- tetragonal (P42/nmc) ZrO2 with La on 6.25% of the cation sites and compensating vacancies on 1.56% of the O sites, clamped to the polar phase's (001) plane at -1% biaxial strain, in its own lowest orientation, one quasi-random Zr30La2O63 cell: r2SCAN+rVV10 effective coordination number of lanthanum 7.2, d_mean(La), bond length 2.409 Å, effective coordination number of zirconium 6.5, d_mean(Zr), bond length 2.145 Å, effective coordination number of oxygen 3.3, d_mean(O), bond length 2.154 Å